{"compound": "amorphous 4:1:1 indium-gallium-zinc oxide", "system": "Zn atom (bonded to 4 O; 3.74 Å from the defect) at an O vacancy (charge 0; the missing O was bonded to 1 In, 1 Ga and 2 Zn; nearest metals Ga at 1.6 Å, In at 1.7 Å, Zn at 2.4 Å, Zn at 2.5 Å and Zn at 3.5 Å)", "method": "r²SCAN", "remark": "not checked against measurements; a learned potential made the glass; with the core hole its sign may differ", "initial-state Zn 1s binding energy relative to the average for zinc in the defect-free film [eV]": -0.07, "Zn 1s binding energy shift in the initial-state approximation, relative to the same atom without the defect [eV]": 0.19}
{"compound": "gaseous TaF5(thf)", "system": "thf: tetrahydrofuran", "method": "PBE0-D3(BJ)", "r_min(Ta–F), centre to ligand [Å]": 1.846, "longest Ta–F coordination distance at the Ta center [Å]": 1.883, "Ta-O bond length (central atom to ligand) [Å]": 2.193, "q_IAO of the central Ta [e]": 2.21, "net atomic charge of the central tantalum atom by Bader partitioning [e]": 3.29}
{"compound": "YAG (Y3Al5O12)", "space_group": "Ia-3d", "system": "Sn at the Y position", "method": "r²SCAN", "Sn–O nearest-neighbour bond length for charge +1 [Å]": 2.16, "off-centre displacement of the Sn atom at charge +1 [Å]": 0.02}
{"compound": "anatase-type TiO2 with Zr occupying 5 of the Ti sites in 8 formula units", "system": "one quasi-random cell, stress-free", "method": "r2SCAN+rVV10", "remark": "this method missed its lab check; these methods wrongly put other TiO2 phases below rutile", "energy difference ΔE relative to the rutile structure [meV per formula unit]": -1.3}
{"compound": "gas-phase DEA channel AlH(OSiH3) + e⁻ → AlH⁻ + SiH3O", "method": "CCSD(T)//ωB97X-D3(BJ)", "remark": "not checked against measurements", "thermochemical threshold at 0 K [eV]": 4.14}
{"compound": "gaseous SiPhF3", "system": "name: trifluoro(phenyl)silane", "method": "binary-encounter-Bethe (BEB) theory on Hartree-Fock orbitals with an ωB97M-V threshold", "remark": "not checked against measurements", "total electron impact ionisation cross-section at 10 eV [Å²]": 0.0492, "total electron impact ionisation cross-section at 12 eV [Å²]": 0.657, "total electron impact ionisation cross-section at 15 eV [Å²]": 1.69, "total electron impact ionisation cross-section at 20 eV [Å²]": 4.16, "total electron impact ionisation cross-section at 30 eV [Å²]": 9.26, "total electron impact ionisation cross-section at 50 eV [Å²]": 14.3}
{"compound": "GaAs (F-43m) with Ge on 3.7% of the As sites (8.1×10²⁰ cm⁻³)", "system": "periodic array of neutral dopants, at the undoped r2SCAN lattice, no spin-orbit coupling", "method": "HSE06 on r2SCAN geometries", "remark": "not checked against measurements", "energy difference between the valence band edge and the Fermi level (Ev − EF) [eV]": 0.263, "height of the conduction-band minimum (CBM) above the Fermi energy [eV]": 1.460}
{"compound": "amorphous In-Ga-Zn oxide (In:Ga:Zn = 1:1:4)", "system": "O atom (neighbours Ga at 1.93 Å (which has 3 O), Ga at 1.93 Å (4 O), Zn at 2.00 Å (5 O), Zn at 2.12 Å (4 O); 2.09 Å from the defect) at an O vacancy (charge +1; the missing O was bonded to 2 Ga and 1 Zn; nearest metals Ga at 1.6 Å, Zn at 1.8 Å, Ga at 2.0 Å, Ga at 3.3 Å and Ga at 3.4 Å)", "method": "HSE06 on r2SCAN geometries", "remark": "not checked against measurements; a learned potential made the glass; it may ionize in a larger cell; this form is never the stable one in HSE06", "oxygen-17 isotropic hyperfine coupling (HFC) [MHz]": -79.3, "smallest-magnitude principal value of the ¹⁷O hyperfine tensor [MHz]": -72.5, "¹⁷O HFC tensor principal value of intermediate magnitude [MHz]": -72.7, "largest-magnitude principal component of the oxygen-17 hyperfine interaction [MHz]": -92.6}